monoclinic CaAg<sub>2</sub>InCl<sub>8</sub> (space group P2/m) by r²SCAN+rVV10 -> CBM effective mass 5.70 m_e